Relaxed structures from a DFT study of CCHC adsorbed on Rh(111) precovered with 6.0 N per nm²

They can include metastable forms and reference structures, such as a clean host or a free molecule. Learned potentials proposed many of the starting structures, and made any amorphous part.

A slab (C3HN6Rh64), relaxed in rev-vdW-DF2 with the first 32 atoms held:
74
Lattice="10.7803 0 0 -5.3901 9.336 0 0 0 22.5" pbc="T T F"
Rh 0 1.556 6
Rh 2.695 1.556 6
Rh 5.39 1.556 6
Rh 8.085 1.556 6
Rh -1.347 3.89 6
Rh 1.347 3.89 6
Rh 4.043 3.89 6
Rh 6.738 3.89 6
Rh -2.695 6.224 6
Rh 0 6.224 6
Rh 2.695 6.224 6
Rh 5.39 6.224 6
Rh -4.043 8.558 6
Rh -1.348 8.558 6
Rh 1.348 8.558 6
Rh 4.043 8.558 6
Rh 1.347 0.778 8.2
Rh 4.043 0.778 8.2
Rh 6.738 0.778 8.2
Rh 9.433 0.778 8.2
Rh 0 3.112 8.2
Rh 2.695 3.112 8.2
Rh 5.39 3.112 8.2
Rh 8.085 3.112 8.2
Rh -1.347 5.446 8.2
Rh 1.347 5.446 8.2
Rh 4.043 5.446 8.2
Rh 6.738 5.446 8.2
Rh -2.695 7.78 8.2
Rh 0 7.78 8.2
Rh 2.695 7.78 8.2
Rh 5.39 7.78 8.2
Rh 2.706 0.001 10.342
Rh 5.388 0.003 10.341
Rh -1.348 2.34 10.328
Rh 4.045 2.311 10.35
Rh 4.041 6.998 10.327
Rh 1.344 2.343 10.394
Rh 6.751 2.343 10.412
Rh -0.006 4.652 10.404
Rh 2.685 4.68 10.361
Rh 5.4 4.675 10.353
Rh 8.082 4.657 10.36
Rh -4.028 6.995 10.363
Rh -1.344 7.004 10.384
Rh 1.336 7.005 10.353
Rh -5.376 9.335 10.374
Rh 2.703 9.328 10.371
Rh 4.054 3.95 12.509
Rh 0.015 1.528 12.595
Rh 8.115 1.503 12.601
Rh -2.678 6.237 12.592
Rh 0.018 6.168 12.611
Rh 5.409 6.252 12.592
Rh -4.055 8.521 12.581
Rh 1.388 8.556 12.581
Rh 4.059 8.566 12.598
Rh 2.672 1.545 12.726
Rh 5.427 1.562 12.739
Rh -1.328 8.536 12.71
Rh -1.371 3.86 12.758
Rh 2.675 6.238 12.794
Rh 1.369 3.894 12.852
Rh 6.688 3.925 12.857
N 9.451 2.163 13.734
N 4.149 7.07 13.735
N -2.688 4.82 13.811
N -2.817 9.254 13.754
N 0.147 9.262 13.756
C 2.87 3.06 13.928
N 1.255 5.558 13.887
C 5.231 3.093 13.952
C 4.036 3.527 14.634
H 4.016 4.286 15.422

A slab (C3HN6Rh64), relaxed in rev-vdW-DF2 with the first 32 atoms held:
74
Lattice="10.7803 0 0 -5.3901 9.336 0 0 0 22.5" pbc="T T F"
Rh 0 1.556 6
Rh 2.695 1.556 6
Rh 5.39 1.556 6
Rh 8.085 1.556 6
Rh -1.347 3.89 6
Rh 1.347 3.89 6
Rh 4.043 3.89 6
Rh 6.738 3.89 6
Rh -2.695 6.224 6
Rh 0 6.224 6
Rh 2.695 6.224 6
Rh 5.39 6.224 6
Rh -4.043 8.558 6
Rh -1.348 8.558 6
Rh 1.348 8.558 6
Rh 4.043 8.558 6
Rh 1.347 0.778 8.2
Rh 4.043 0.778 8.2
Rh 6.738 0.778 8.2
Rh 9.433 0.778 8.2
Rh 0 3.112 8.2
Rh 2.695 3.112 8.2
Rh 5.39 3.112 8.2
Rh 8.085 3.112 8.2
Rh -1.347 5.446 8.2
Rh 1.347 5.446 8.2
Rh 4.043 5.446 8.2
Rh 6.738 5.446 8.2
Rh -2.695 7.78 8.2
Rh 0 7.78 8.2
Rh 2.695 7.78 8.2
Rh 5.39 7.78 8.2
Rh 2.704 0.002 10.347
Rh 5.384 0.002 10.343
Rh -1.348 2.353 10.347
Rh 4.043 7.001 10.309
Rh 1.336 2.342 10.399
Rh 4.042 2.308 10.351
Rh 6.75 2.344 10.404
Rh 0.001 4.657 10.377
Rh 2.686 4.673 10.358
Rh 5.4 4.672 10.353
Rh 8.086 4.661 10.372
Rh -4.031 7 10.358
Rh -1.344 6.993 10.392
Rh 1.341 7.001 10.357
Rh -5.383 9.334 10.373
Rh 2.695 9.332 10.373
Rh 4.044 3.948 12.499
Rh -0.01 1.508 12.601
Rh 8.085 1.503 12.602
Rh -2.72 6.226 12.598
Rh 0.028 6.234 12.596
Rh 2.688 6.245 12.595
Rh 5.395 6.241 12.603
Rh -4.079 8.515 12.584
Rh 1.366 8.528 12.587
Rh 4.039 8.567 12.607
Rh 5.418 1.555 12.744
Rh -1.354 8.547 12.722
Rh 2.66 1.552 12.754
Rh 1.4 3.918 12.844
Rh 6.693 3.91 12.841
Rh -1.34 3.88 12.895
N 4.036 7.008 13.689
N 9.425 2.091 13.76
N -2.855 9.254 13.761
N 0.124 9.255 13.765
C 2.865 3.089 13.943
C 5.228 3.09 13.943
N -2.799 4.864 13.867
N 0.097 4.868 13.862
C 4.047 3.545 14.632
H 4.046 4.311 15.414

A slab (C3HN6Rh64), relaxed in rev-vdW-DF2 with the first 32 atoms held:
74
Lattice="10.7803 0 0 -5.3901 9.336 0 0 0 22.5" pbc="T T F"
Rh 0 1.556 6
Rh 2.695 1.556 6
Rh 5.39 1.556 6
Rh 8.085 1.556 6
Rh -1.347 3.89 6
Rh 1.347 3.89 6
Rh 4.043 3.89 6
Rh 6.738 3.89 6
Rh -2.695 6.224 6
Rh 0 6.224 6
Rh 2.695 6.224 6
Rh 5.39 6.224 6
Rh -4.043 8.558 6
Rh -1.348 8.558 6
Rh 1.348 8.558 6
Rh 4.043 8.558 6
Rh 1.347 0.778 8.2
Rh 4.043 0.778 8.2
Rh 6.738 0.778 8.2
Rh 9.433 0.778 8.2
Rh 0 3.112 8.2
Rh 2.695 3.112 8.2
Rh 5.39 3.112 8.2
Rh 8.085 3.112 8.2
Rh -1.347 5.446 8.2
Rh 1.347 5.446 8.2
Rh 4.043 5.446 8.2
Rh 6.738 5.446 8.2
Rh -2.695 7.78 8.2
Rh 0 7.78 8.2
Rh 2.695 7.78 8.2
Rh 5.39 7.78 8.2
Rh 4.038 2.309 10.337
Rh 4.041 7.011 10.321
Rh -2.695 9.327 10.341
Rh 0.007 0.004 10.374
Rh 8.093 0.002 10.364
Rh 1.351 2.335 10.385
Rh 6.737 2.345 10.369
Rh -1.345 2.354 10.361
Rh 0.003 4.664 10.38
Rh 2.681 4.676 10.362
Rh 5.399 4.677 10.358
Rh 8.084 4.657 10.35
Rh -4.039 6.996 10.353
Rh -1.344 6.986 10.399
Rh 1.352 7.009 10.37
Rh -0.011 9.329 10.357
Rh 4.046 3.93 12.503
Rh -0.069 1.528 12.636
Rh 8.095 1.5 12.646
Rh 5.444 1.58 12.598
Rh -2.758 6.186 12.594
Rh 2.699 6.22 12.58
Rh 5.386 6.249 12.597
Rh -4.04 8.501 12.592
Rh 1.275 8.605 12.619
Rh 2.666 1.518 12.695
Rh -1.354 3.896 12.698
Rh 1.392 3.832 12.781
Rh 6.693 3.856 12.803
Rh 0.057 6.205 12.818
Rh -1.35 8.522 12.763
Rh 4.02 8.577 12.786
N 4.015 6.886 13.727
N 9.417 0.864 13.85
N -2.752 4.771 13.794
N 0.102 7.831 13.845
N -2.822 9.254 13.771
C 2.879 3.03 13.92
C 5.237 2.984 13.915
N 0.028 4.601 13.851
C 4.065 3.439 14.621
H 4.084 4.167 15.439

A slab (C3HN6Rh64), relaxed in rev-vdW-DF2 with the first 32 atoms held:
74
Lattice="10.7803 0 0 -5.3901 9.336 0 0 0 22.5" pbc="T T F"
Rh 0 1.556 6
Rh 2.695 1.556 6
Rh 5.39 1.556 6
Rh 8.085 1.556 6
Rh -1.347 3.89 6
Rh 1.347 3.89 6
Rh 4.043 3.89 6
Rh 6.738 3.89 6
Rh -2.695 6.224 6
Rh 0 6.224 6
Rh 2.695 6.224 6
Rh 5.39 6.224 6
Rh -4.043 8.558 6
Rh -1.348 8.558 6
Rh 1.348 8.558 6
Rh 4.043 8.558 6
Rh 1.347 0.778 8.2
Rh 4.043 0.778 8.2
Rh 6.738 0.778 8.2
Rh 9.433 0.778 8.2
Rh 0 3.112 8.2
Rh 2.695 3.112 8.2
Rh 5.39 3.112 8.2
Rh 8.085 3.112 8.2
Rh -1.347 5.446 8.2
Rh 1.347 5.446 8.2
Rh 4.043 5.446 8.2
Rh 6.738 5.446 8.2
Rh -2.695 7.78 8.2
Rh 0 7.78 8.2
Rh 2.695 7.78 8.2
Rh 5.39 7.78 8.2
Rh 2.706 0.004 10.348
Rh 1.348 2.327 10.341
Rh 4.039 2.325 10.345
Rh 8.08 4.662 10.329
Rh 4.041 7.028 10.346
Rh 6.735 6.99 10.348
Rh -0.002 0.007 10.366
Rh -1.342 2.329 10.383
Rh 6.737 2.325 10.373
Rh -0.008 4.661 10.361
Rh 2.7 4.67 10.362
Rh 5.387 4.67 10.362
Rh -1.335 6.999 10.38
Rh 1.364 7.013 10.373
Rh 0.003 9.325 10.389
Rh 2.706 9.334 10.381
Rh -4.042 8.477 12.507
Rh 5.354 1.627 12.628
Rh 8.095 1.623 12.577
Rh -1.326 3.927 12.608
Rh 4.052 3.881 12.615
Rh 1.341 3.989 12.588
Rh -2.71 6.22 12.575
Rh 0.025 6.245 12.634
Rh 2.708 6.178 12.618
Rh 5.397 6.224 12.572
Rh 0.007 1.594 12.706
Rh 2.673 1.587 12.672
Rh 6.709 3.886 12.836
Rh -1.381 8.553 12.819
Rh 1.256 8.611 12.794
Rh 3.98 8.575 13.096
N -2.615 4.742 13.733
N 7.904 0.275 13.828
N 1.349 2.546 13.75
N 5.276 3.085 13.838
N 4.078 6.731 13.789
C 2.55 0.047 13.904
N -0.025 7.657 13.869
C 0.198 0.056 13.951
C -4.007 8.976 14.64
H -3.995 8.247 15.456

A slab (N6Rh64), relaxed in rev-vdW-DF2 with the first 32 atoms held:
70
Lattice="10.7803 0 0 -5.3901 9.336 0 0 0 22.5" pbc="T T F"
Rh 0 1.556 6
Rh 2.695 1.556 6
Rh 5.39 1.556 6
Rh 8.085 1.556 6
Rh -1.347 3.89 6
Rh 1.347 3.89 6
Rh 4.043 3.89 6
Rh 6.738 3.89 6
Rh -2.695 6.224 6
Rh 0 6.224 6
Rh 2.695 6.224 6
Rh 5.39 6.224 6
Rh -4.043 8.558 6
Rh -1.348 8.558 6
Rh 1.348 8.558 6
Rh 4.043 8.558 6
Rh 1.347 0.778 8.2
Rh 4.043 0.778 8.2
Rh 6.738 0.778 8.2
Rh 9.433 0.778 8.2
Rh 0 3.112 8.2
Rh 2.695 3.112 8.2
Rh 5.39 3.112 8.2
Rh 8.085 3.112 8.2
Rh -1.347 5.446 8.2
Rh 1.347 5.446 8.2
Rh 4.043 5.446 8.2
Rh 6.738 5.446 8.2
Rh -2.695 7.78 8.2
Rh 0 7.78 8.2
Rh 2.695 7.78 8.2
Rh 5.39 7.78 8.2
Rh 2.704 0 10.334
Rh 5.386 0.001 10.33
Rh -1.346 2.338 10.324
Rh -2.695 4.67 10.332
Rh 4.033 7.002 10.334
Rh 1.339 2.334 10.364
Rh 4.045 2.317 10.364
Rh 6.761 2.338 10.384
Rh -0.016 4.66 10.372
Rh 2.698 4.672 10.378
Rh 5.385 4.68 10.364
Rh -4.034 7.007 10.388
Rh -1.342 7.008 10.4
Rh 1.339 7.006 10.376
Rh -5.38 9.335 10.384
Rh 2.701 9.33 10.376
Rh 4.079 3.829 12.543
Rh 8.11 1.522 12.607
Rh 0.027 1.562 12.593
Rh 2.679 1.637 12.616
Rh 5.426 1.614 12.617
Rh 6.662 3.917 12.622
Rh 0.029 6.201 12.641
Rh 5.388 6.223 12.603
Rh -2.683 6.262 12.596
Rh -4.043 8.564 12.602
Rh 1.37 8.588 12.598
Rh 4.054 8.563 12.605
Rh -1.383 3.885 12.72
Rh 1.368 3.899 12.652
Rh -1.331 8.567 12.724
Rh 2.685 6.213 12.82
N 2.579 0.102 13.702
N 5.527 0.088 13.719
N 9.452 2.21 13.722
N 7.952 4.76 13.706
N 4.143 7.066 13.74
N 1.265 5.382 13.825
